DFT results

We ran DFT-PBEsol on Mo incorporated on the Sn sublattice in α-PbO2-type tin dioxide [Pbcn, orthorhombic] (1-in-8 replacement) and found that its net spin magnetisation per cell is 1.926 μ_B and its maximum spin magnetic moment on a single atom is 1.053 μ_B.
When Ba incorporated on the Sr sublattice in MoSrF$_{6}$ [P312, trigonal] (1-in-6 replacement) is calculated with DFT-PBEsol, the net spin magnetisation per cell is 12 μ_B and the maximum spin magnetic moment on a single atom is 1.221 μ_B.
When the neutral Zn vacancy (site 5 of 5) in Zn$_{5}$CdSSe$_{5}$ [P3m1, trigonal] (supercell size: 36 atoms) is calculated with r2SCAN+D3(BJ) (remark: doubtful: the moment doesn't fit the electron count, so bands are partly filled on this k-mesh), the net spin magnetisation per cell is 0.618 μ_B and the maximum spin magnetic moment on a single atom is 0.078 μ_B.
We ran TASK on Sb substituting for S (site 2 of 3) in CaPS3 [P21/c] (1 in 24) and found that its net spin magnetisation per cell is 1.001 μ_B.
When P substituting for O (site 1 of 4) in Mg7ZnO8 [Pmmm] (1 in 16) is calculated with PBEsol+SOC, the net spin magnetisation per cell is 0.955 μ_B, the maximum spin magnetic moment on a single atom is 0.266 μ_B and the largest orbital moment magnitude on any atom is 0.023 μ_B.
When the neutral Si vacancy (site 3 of 7) in Sn$_{5}$Si$_{7}$ [Pmm2, orthorhombic] (supercell size: 24 atoms) is calculated with DFT (LDA), the net spin magnetisation per cell is 0.000 μ_B and the maximum spin magnetic moment on a single atom is 0.000 μ_B.
When Rh incorporated on the Sr sublattice in cubic STO (1-in-8 replacement) is calculated with DFT-PBEsol (remark: doubtful: the cell's symmetry or starting geometry may have kept it from a lower structure), the net spin magnetisation per cell is 3 μ_B and the maximum spin magnetic moment on a single atom is 2.294 μ_B.
When Bi incorporated on the Se sublattice (next to 1 Y) in InYBa$_{2}$Se$_{5}$ [P2$_{1}$, monoclinic] (1-in-20 replacement) is calculated with DFT-PBEsol, the net spin magnetisation per cell is 1 μ_B and the maximum spin magnetic moment on a single atom is 0.373 μ_B.